With r2SCAN+D3(BJ)-ATM, we obtain for vanadium(III) oxyfluoride (VOF) in P41212, tetragonal a maximum spin magnetic moment on a single atom of 1.643 μ_B.

Calculations on Ti_i^{0} in Ti4Zr2C5 in R-3m, rhombohedral (33-atom cell, from the pure elements) with DFT (LDA) (remark: doubtful: it includes the strain energy of another functional's geometry) yield a defect formation energy of 0.8 eV.